Calculated properties

crystal & symmetry & case & functional & r2SCAN+rVV10 work of adhesion to GaN(10−10) [J/m^2] & adhesion-to-cohesion ratio for contact with GaN(10−10) at the r²SCAN-rVV10 level & r2SCAN+rVV10 interface energy with GaN(10−10) [J/m^2] \\
\hline
Zr2MoIn & P4/mmm & partner: GaN(10-10), face: (1 1 0) & r²SCAN+rVV10 & 3.14 & 0.75 & 1.03 \\